r2SCAN gives a dilute F impurity in vanadium carbide V8C7 (P4332) a heat of solution of F on C's site of -1.27 eV, a heat of solution of F on C's site at saturation of 2.70 eV and a change of volume by one atom of F on C's site of 2.8 Å³.